Calculated properties

Within transition-state theory on r2SCAN+rVV10, the reaction CCTBA → Co2(CO)5(C6H10)* + CO* (CCTBA = dicobalt hexacarbonyl tert-butylacetylene) at a full inhibitor layer of butanethiol (bound by BuSH → C4H9S* + ½ H2; 5.6 per nm²), less one molecule per cell, on bare TiN(100) (1.78 nm² cell, gas at 10 Pa) (remark: not checked against measurements; from a constrained structure, not a true saddle; its electronic state is in doubt; the reference layer relaxed to a lower form; with estimated vibrations) is found to have a log10(ν / s⁻¹) of the reaction out of the adsorbed state at 250 °C of 12.9 and a log k (base 10, k in s⁻¹) for the surface reaction from the adsorbed state at 250 °C of -34.0.
The reaction CoCp2 → Co(C5H5)* + C5H5* (CoCp2 = bis(cyclopentadienyl)cobalt) at a full inhibitor layer of bis(dimethylamino)dimethylsilane (bound by SiMe2(NMe2)2 → SiC6H17N2* + ½ H2; 1.9 per nm²) on bare Ru(0001) (1.57 nm² cell, gas at 10 Pa) was studied in transition-state theory on r2SCAN+rVV10 (remark: not checked against measurements; from a constrained structure, not a true saddle; the inhibitors move aside, over an unknown barrier; with estimated vibrations), where its log10(ν / s⁻¹) of the reaction out of the adsorbed state at 250 °C equals 11.3 and its log k (base 10, k in s⁻¹) for the surface reaction from the adsorbed state at 250 °C equals 5.9.
The reaction [C2H4S2]H* + HfCl4 → [C2H4S2]HfCl3* + HCl at a full inhibitor layer of 1,2-ethanedithiol (bound by ethanedithiol + OH* → C2H5S2* + H2O; 3.3 per nm²), less one molecule per cell, on amorphous HfO2 with 6.7 OH per nm² (1.19 nm² cell, gas at 10 Pa) was studied in transition-state theory on r2SCAN+rVV10 (remark: not checked against measurements; one patch of a glass that a learned potential made; with estimated vibrations), where its log10(ν / s⁻¹) of the reaction out of the adsorbed state at 250 °C equals 13.8 and its log k (base 10, k in s⁻¹) for the surface reaction from the adsorbed state at 250 °C equals 1.8.
Within transition-state theory on r2SCAN+rVV10, the reaction MoO2Cl2 → MoO2Cl* + Cl* at a full inhibitor layer of aniline (bound by aniline → C6H6N* + ½ H2; 3.5 per nm²) on W(110) surface covered by half a monolayer of oxygen on triply coordinated sites in a (2×1) pattern (1.70 nm² cell, gas at 10 Pa) (remark: not checked against measurements; from a constrained structure, not a true saddle; the top may be a constrained point on the way into the layer; with estimated vibrations) is found to have a log10(ν / s⁻¹) of the reaction out of the adsorbed state at 400 °C of 12.2 and a log k (base 10, k in s⁻¹) for the surface reaction from the adsorbed state at 400 °C of 7.8.
The reaction Hf(MeCp)2Me2 → Hf(MeCp)Me2* + MeCp* (Hf(MeCp)2Me2 = dimethylbis(methylcyclopentadienyl)hafnium) on bare Cu(111) surface (1.48 nm² cell, gas at 10 Pa) was studied in transition-state theory on r2SCAN+rVV10 (remark: this method missed its lab check on sticking probabilities; the saddle may be that of another motion; with estimated vibrations), where its log10(ν / s⁻¹) of the reaction out of the adsorbed state at 250 °C equals 10.8 and its log k (base 10, k in s⁻¹) for the surface reaction from the adsorbed state at 250 °C equals -1.4.